Calculated properties

W5Si3 (space group I4/mcm, tetragonal) (W5Si3-type crystal, [001] tensile test, cell otherwise free to relax) was studied in RPBE (remark: the same calculation in r2SCAN missed its lab check; in r2SCAN an instability sets in before the peak), where its ideal tensile strength (first peak of the true stress) equals 29.7 GPa.